| formula | system | functional | Mo–O(ligand) distance (mean) [Å] | average Mo–O distance to the oxo ligands [Å] | average molybdenum–hydroxide bond distance [Å] | mean Mo–O(water) bond distance [Å] | count of donated hydrogen bonds to outer-sphere water | number of hydrogen bonds donated to the solute by outer-shell water molecules |
|---|---|---|---|---|---|---|---|---|
| aqueous [MoO(NO3)(OH)2(H2O)2] | octahedral, doublet, ligand bound by 1 O; ligand, in any protonation state: nitrate | B3LYP-D4/C-PCM with 12 explicit outer waters | 2.122 | 1.682 | 1.945 | 2.250 | 4 | 6 |